Calculated properties

mBEEF gives a Bi-on-Se substitution (Bi(Se)) (next to 1 Mo and 2 W) in W2TiMoSe8 (Pmm2, no. 25) (1 in 16) a mean density of states in a window of roughly ±0.4 eV centred on EF of 0.428 states/eV per atom.

PBEsol gives rutile VO2 a mean density of states in a window of roughly ±0.4 eV centred on EF of 0.540 states/eV per atom, a spin polarization near the Fermi level of 70.13 % and a largest on-site spin moment of 0.858 Bohr magnetons.

SOGGA predicts that Sc2TiZn3 (P4/mmm, no. 123) (remark: doubtful: it includes the strain energy of another functional's geometry) has a formation enthalpy of -0.29 eV per atom.

r2SCAN predicts that a Pb-on-In substitution (Pb(In)) (site 1 of 2) in Ag2In2SiSe6 (Cc, no. 9) (1 in 8) has a net magnetic moment of the simulation cell (spin only) of 1 Bohr magnetons and a largest on-site spin moment of 0.197 Bohr magnetons.

rVV10 gives a Pt-on-Ir substitution (Pt(Ir)) in UIrSi3 (I4mm, no. 107) (1 in 5) a substitution energy E_sub of 0.29 eV.

optB88-vdW predicts that In substituting for Sr in double perovskite Sr2AlTaO6 (Fm-3m) (1 in 8) has a net magnetic moment of the simulation cell (spin only) of 0.999 Bohr magnetons and a largest on-site spin moment of 0.466 Bohr magnetons.

LDA predicts that ScURe4 (P63mc, no. 186) (remark: doubtful: it includes the strain energy of another functional's geometry) has a formation enthalpy of -0.01 eV per atom.

HSE06 gives Zn substituting for Al (site 2 of 5) in La2AgAl7 (P-4m2) (1 in 28) a substitution energy E_sub of -0.26 eV.

r²SCAN+D3(BJ)-ATM gives the (100) surface of Ag8In (I4/mmm) (13.0 Å film) a mean density of states in a window of roughly ±0.2 eV centred on EF of 0.286 states/eV per atom.

SCAN+rVV10 predicts that Be substituting for Mg in geikielite (MgTiO3) (R-3) (1 in 8) (remark: doubtful: it includes the strain energy of another functional's geometry) has a substitution energy E_sub of 1.40 eV.

HISS gives a Cd-on-Au substitution (Cd(Au)) in Co2AuSi4 (R-3m, no. 166) (1 in 4) a mean density of states in a window of roughly ±0.4 eV centred on EF of 0.260 states/eV per atom.

HSE06 predicts that a P-on-O substitution (P(O)) in CaScAsO (Pmma, no. 51) (1 in 8) has a theoretical widest DOS gap near the Fermi level EF of 0.501 eV and a theoretical ε(lowest unoccupied) − ε(highest occupied) of 0.000 eV.